Crystal & Space group & Method & Volume-specific absorption cross-section σ$_{abs}$/V of a small sphere in H₂O (400–700 nm) [μm²/μm³] & Volume-specific absorption cross-section σ$_{abs}$/V of a small sphere in H₂O (700–1350 nm) [μm²/μm³] \\
\hline
Mg4Zn3 & P63/m & r2SCAN meta-GGA & 5.4 & 1.7 \\
Ca2Ir5SnSi2 & P4/mbm & r2SCAN meta-GGA & 20 & 4.6 \\
manganese gallium germanide (MnGaGe) & I4/mmm, No. 139 & r2SCAN meta-GGA & 12 & 6.4 \\
strontium calcium tin nitride (Sr$_{2}$Ca$_{5}$Sn$_{3}$N$_{2}$) & Cmmm, No. 65 & r2SCAN meta-GGA & 13 & 4.6 \\
LaNi4Cu & P-6m2 & r2SCAN meta-GGA & 17 & 3.7 \\
Y2Ag2Al & Immm & r2SCAN meta-GGA & 32 & 4.4 \\
AgSe2 & Pnnm & r2SCAN meta-GGA & 16 & 25 \\
intermetallic ScZrAl$_{2}$ & Pmma, No. 51 & r2SCAN meta-GGA & 15 & 5.3 \\
Zr$_{3}$Ir$_{2}$CuZn$_{2}$Al & Amm2, No. 38 & r2SCAN meta-GGA & 14 & 4.3 \\
MnP-type nickel monosilicide & - & r2SCAN meta-GGA & 14 & 7.5 \\
intermetallic NbCoRhZn & F$\bar{4}$3m, No. 216 & r2SCAN meta-GGA & 7.5 & 3.4 \\
ZrTeSe & P3m1, No. 156 & r²SCAN+rVV10 & 18 & 2.6 \\